First-principles data

Ag8In2Mg in No. 12 | r²SCAN | resistivity times mean free path along worst axis 13.5 ×10⁻¹⁶ Ω m²